Calculated properties

compound, system, theory, remark, "Ni 2p3/2 binding energy (referenced to the Fermi level, calibrated to one measured line) [eV]", ΔE_B(Ni 2p3/2) relative to the substrate line [eV]
pristine NiAl (110) facet, "surface Ni atom (bonded to 6 Al and 4 Ni, and to Cl of the adsorbate; 0.2 Å below the adsorbate-free surface's top heavy atom; one of 2 alike) beside reacted SiCl4 (split into Cl3Si (on Al and Ni) and Cl (on Al and Ni)), coverage 1.08 per nm²", PBEsol ΔSCF on r2SCAN+rVV10 geometries, "its lab check passed, but had no case like this; other products may be lower", 852.45, -0.42